DFT results

monoclinic AsBi$_2$LaTeY$_3$ [C2/m] by HSEsol -> theoretical band gap 0.00 eV
hexagonal ordered Ba$_{0.5}$Ca$_{0.5}$As(11-20) surface [P-6m2], 14.2 Å film by LDA -> work function 2.93 eV
monoclinic ordered CaBiO$_2$I$_{0.25}$Br$_{0.25}$Cl$_{0.5}$ [Cm] by r2SCAN -> volume 20.0 Å³ per atom
monoclinic Cu$_2$MgS$_3$SeSi [Cm], O$_{\mathrm{S}}$ center (site 1 of 2), 1 in 15 by r2SCAN -> substitution energy -1.80 eV
Hf3Zr2Se10 [C2/m], sheet, 1 layer by HSE06+D3 -> theoretical band gap 1.23 eV
Pb5SSe4 [I4/m] by PBEsol -> formation energy -0.54 eV per atom
Sc2BiS [R-3m], (11-20) surface, 5.7 Å film by HSE06 -> density of states within about 0.2 eV of the Fermi level 0.254 states/eV per atom
monoclinic ordered In$_{0.5}$Ga$_{0.5}$S$_{0.5}$Se$_{0.5}$ [Cm], two-dimensional crystal, 3 layers by HSE06@PBE -> theoretical band gap 2.13 eV
hexagonal Pt$_3$Sn(0001) surface [P6$_3$/mmc], 6.9 Å film by HSE12s -> density of states within about 0.2 eV of the Fermi level 0.655 states/eV per atom
orthorhombic GeNi$_2$SbZr$_2$ [Fdd2], Ta$_{\mathrm{Zr}}$ center, 1 in 8 by AM05 -> density of states within about 0.4 eV of the Fermi level 0.475 states/eV per atom
tetragonal Al$_2$GeSe [I-42d], P$_{\mathrm{Se}}$ center, 1 in 10 by vdW-DF-C09 (remark: doubtful: it includes the strain energy of another functional's geometry) -> substitution energy 1.10 eV
orthorhombic BaIn(001) surface [Cmcm], 8.2 Å film by PBEsol -> work function 2.66 eV